{"formula": "[Hf(H2NSO3)(OH)3(H2O)2] (solvent: water)", "case": "octahedral, singlet, ligand bound by 1 sulfuryl O; ligand, in any protonation state: sulfamate", "xc": "B3LYP-D4/C-PCM with 12 explicit outer waters", "mean bond length from Hf to the ligand's sulfuryl O [Å]": 2.197, "average Hf–OH bond length [angstrom]": 2.017, "d_avg(Hf–OH₂) [angstrom]": 2.276, "number of solute–outer water hydrogen bonds with the solute as donor": 5, "hydrogen-bond number NHB (donor: outer waters, acceptor: solute)": 6}